DFT results

PET-OMat-S (machine-learned potential) gives triclinic CoS$_2$O$_7$ (P$\bar{1}$) (remark: without LO-TO splitting) a highest phonon wavenumber at q = 0 (without LO–TO splitting) of 1268 cm-1.

HSE06 predicts that rhombohedral RbBrCl$_2$ (R$\bar{3}$m) ((0001) plane strained biaxially by -2%) has a volume of 31 Å^3/atom.